First-principles data

1. PbCaSr (space group Pnma), (001) surface plane: r2SCAN meta-GGA surface energy 0.6 J/m²
2. PdNi4Hf (space group F-43m), (111) surface plane, no spin: DFT (PBEsol) surface energy 2.5 J/m²